Calculated properties

B2GP-PLYP-D3(BJ)//ωB97X-D3(BJ) run on loss of S⁻ from CS₂ on gas-phase electron attachment to leave neutral CS (remark: not checked against measurements) finished: thermochemical threshold at 0 K = 2.68 eV
ωB97M-V//ωB97X-D3(BJ) run on gas-phase dissociative electron attachment e⁻ + ZnCl(NEtMe) → Zn(NEtMe) + Cl⁻ (remark: not checked against measurements) finished: thermochemical threshold at 0 K = 1.07 eV
PBE0-D3(BJ)//ωB97X-D3(BJ) run on gas-phase dissociative ionization e⁻ + Ta(NtBu)(NH2)2 → Ta(NH2)2 + NtBu⁺ (rearranged) + 2 e⁻ (remark: not checked against measurements) finished: thermochemical threshold at 0 K = 11.91 eV
ωB97M-V//ωB97X-D3(BJ) run on the gas-phase dissociative electron attachment e⁻ + PhPO3H2 → C6H6O3P⁻ (SMILES [O]P(=O)(O)c1ccccc1) + H, parent molecule: phenylphosphonic acid (remark: not checked against measurements) finished: thermochemical threshold at 0 K = 0.62 eV
CCSD(T)//ωB97X-D3(BJ) run on the gas-phase dissociative electron attachment e⁻ + RhH → Rh⁻ + H (remark: not checked against measurements; an atom's spin-orbit lowering may be too small) finished: thermochemical threshold at 0 K = 1.75 eV
r2SCAN-D4//ωB97X-D3(BJ) run on gas-phase DEA reaction e⁻ + BBr → B⁻ + Br (remark: not checked against measurements) finished: thermochemical threshold at 0 K = 3.87 eV
ωB97M-V//ωB97X-D3(BJ) run on gas-phase ion-pair formation e⁻ + ZrCl4(SMe2) → ZrCl4⁻ + Me2S⁺ + e⁻ (remark: not checked against measurements) finished: thermochemical threshold at 0 K = 7.64 eV
CCSD(T)//ωB97X-D3(BJ) run on F⁻ + InF₂(C₂H₄)⁺ ion-pair channel of gas-phase InF₃(C₂H₄) under electron impact (remark: not checked against measurements) finished: thermochemical threshold at 0 K = 9.15 eV
ωB97M-V//ωB97X-D3(BJ) run on gas-phase dissociative electron attachment e⁻ + SiHEt → SiH⁻ + C2H5 (remark: not checked against measurements) finished: thermochemical threshold at 0 K = 1.87 eV
ωB97M-V//ωB97X-D3(BJ) run on dissociative (e,2e) reaction of gas-phase MoI leading to I⁺ and atomic Mo (remark: not checked against measurements; includes a large, rough spin-orbit shift) finished: thermochemical threshold at 0 K = 12.90 eV
B2GP-PLYP-D3(BJ)//ωB97X-D3(BJ) run on the gas-phase dissociative electron attachment e⁻ + BiH3 → BiH2 + H⁻ (remark: not checked against measurements) finished: thermochemical threshold at 0 K = 1.87 eV
r2SCAN-D4//ωB97X-D3(BJ) run on the gas-phase dissociative electron attachment e⁻ + AlCl3(AsH3) → AlCl2(AsH3)⁻ (as loosely held pieces) + Cl (remark: not checked against measurements) finished: thermochemical threshold at 0 K = 3.29 eV
r2SCAN-D4//ωB97X-D3(BJ) run on the gas-phase dissociative ionization e⁻ + Se(iPr)Cl → Se(iPr) + Cl⁺ + 2 e⁻ (remark: not checked against measurements) finished: thermochemical threshold at 0 K = 15.76 eV
r2SCAN-D4//ωB97X-D3(BJ) run on the gas-phase ion-pair formation e⁻ + W(NtBu) → W⁻ + NtBu⁺ (rearranged) + e⁻ (remark: not checked against measurements) finished: thermochemical threshold at 0 K = 10.09 eV
PBE0-D3(BJ)//ωB97X-D3(BJ) run on gas-phase DEA reaction VH₃ + e⁻ → VH₂⁻ + H (remark: not checked against measurements) finished: thermochemical threshold at 0 K = 1.34 eV
PBE0-D3(BJ)//ωB97X-D3(BJ) run on the gas-phase ion-pair formation e⁻ + Fe(CO)4(SMe2) → Fe(CO)4⁻ + Me2S⁺ + e⁻ (remark: not checked against measurements; the double hybrid and the other functionals disagree) finished: thermochemical threshold at 0 K = 7.44 eV